Calculated properties

Calculations on Al3PAs2 in P3m1 (pressure: 6 GPa) with DFT-PBEsol yield a lowest q = 0 optical phonon frequency ν_opt (minus sign if imaginary) of 56.88 cm-1, an average κ_L at room temperature of 38.90 W/(m K), a κ_ph(300 K) perpendicular to the c axis of 41.35 W/(m K), a phonon thermal conductivity along the c-axis at room temperature of 33.99 W/(m K) and a mean phonon thermal conductivity κ_ph at room temperature, excluding phonon-isotope scattering of 38.90 W/(m K).
Calculations on CoRuAg in I4mm with PET-OMat-S (machine-learned potential) yield a lowest q = 0 optical phonon frequency ν_opt (minus sign if imaginary) of 101.5 cm-1.
With DFT-r2SCAN, we obtain for Cs2KYCl6 in Fm-3m (lattice fixed to that of Cs2KScCl6) a lowest q = 0 optical phonon frequency ν_opt (minus sign if imaginary) of -46.27 cm-1, an orientationally averaged electronic relative permittivity ε_r,∞ of 2.597, a mean long-wavelength refractive index of 1.611 and a n_e − n_o of 0.000.
Calculations on GeF4 in I-43m (at 2 GPa) with MACE-MPA-0+D3(BJ) (machine-learned potential) yield a lowest q = 0 optical phonon frequency ν_opt (minus sign if imaginary) of 129.2 cm-1.